S in place of Co at the Σ3 (112)[1-10] symmetric tilt boundary of CaF2-structure CoSi2, areal solute density 1/1.04 nm⁻² by PBEsol (remark: not checked against measurements) → solute segregation energy to the energetically preferred site from a substitutional site in bulk CoSi2 (negative if bound) -0.61 eV